{"compound": "strontium zirconium platinum antimonide (Sr2ZrPt3Sb4)", "space_group": "P-4m2", "system": "biaxial ε∥ = -2.4%, (001) plane", "method": "r²SCAN", "remark": "doubtful", "E_strain [meV per atom]": 8.966}
{"compound": "boron nitride", "space_group": "P-6m2", "system": "ε = +3% along [1-100], all other strain components zero", "method": "GFN1-xTB (tight binding)", "remark": "doubtful", "direction-averaged hole mass mh (harmonic mean) [m_0]": 1.895}
{"compound": "Co-In compound Co7In", "space_group": "Fm-3m", "system": "under 2.5 GPa", "method": "PBEsol", "cell volume per atom [Å3/atom]": 11.3}
{"compound": "HfZr2Mn3", "space_group": "P-3m1", "system": "no spin", "method": "r²SCAN", "remark": "doubtful: the average over energy may be far from the value at the Fermi level itself, and can even change the other way", "N(E) within ~0.4 eV of EF [states/eV per atom]": 1.447}
{"compound": "Y-Cu-Al compound Y5Cu4Al", "space_group": "P4/mmm", "method": "r²SCAN+SOC", "E_f [eV per atom]": -0.28}
{"compound": "Co-Pd compound CoPd5", "space_group": "Cmmm", "system": "under 2.5 GPa", "method": "PBEsol", "cell volume per atom [Å3/atom]": 13.8}
{"compound": "Zr-Ir-Au compound ZrIr2Au", "space_group": "P4/mmm", "method": "PET-OMAD-S (machine-learned potential)", "cell volume per atom [Å3/atom]": 15.8}
{"compound": "scandium aluminum gallium nitride (Sc3AlGaN5)", "space_group": "Imm2", "method": "PET-MAD-S 1.6 (machine-learned potential)", "minimum optical phonon frequency ω_min at the Γ point (imaginary modes negative) [cm-1]": 56.05}